{"formula": "cubic CsRbTeBr6", "sg": "F-43m", "case": "neutral Rb vacancy defect, 36-atom cell", "xc": "PBE", "mean outward shift of the defect site's first shell of neighbours [Å]": 0.105, "largest shift of a host atom [Å]": 0.118}
{"formula": "(11-20) hexagonal ordered NiSe0.5S0.5 surface", "sg": "P-6m2", "case": "5.4 Å film", "xc": "PBE", "mean distance to the nearest neighbour [Å]": 2.286, "distance between the film's outermost nuclei [Å]": 3.720, "shortest distance between two atoms [Å]": 2.250}
{"formula": "rhombohedral InAlO3", "sg": "R32", "xc": "PBE", "calculated band gap [eV]": 2.32}
{"formula": "(100) tetragonal TaNbN surface", "sg": "P4/nmm", "case": "4.7 Å film", "xc": "LDA", "calculated band gap [eV]": 0.00}
{"formula": "rhombohedral Al7P2As5", "sg": "R3m", "case": "Sn substituting for As (site 4 of 5), 1 in 15", "xc": "PBE", "remark": "doubtful: the moment doesn't fit the electron count, so bands are partly filled on this k-mesh", "net spin moment of the cell [μB]": 0.556, "largest spin moment on one atom [μB]": 0.059}
{"formula": "trigonal MgZn2O3", "sg": "P3m1", "case": "Cu substituting for Zn (site 1 of 2), 1 in 8", "xc": "PBEsol", "substitution energy [eV]": 2.55}
{"formula": "triclinic CSi7", "sg": "P1", "case": "neutral Si vacancy defect (site 6 of 7), under -0.75% of biaxial strain in the (001) plane (on the ordered crystal's own axes), 32-atom cell", "xc": "GFN1-xTB (tight binding)", "density of states within about 0.4 eV of the Fermi level [states/eV per atom]": 0.292}
{"formula": "CdZn2S3", "sg": "I-4m2", "xc": "CHGNet 0.3.0 (machine-learned potential)", "volume [Å³/atom]": 22.1}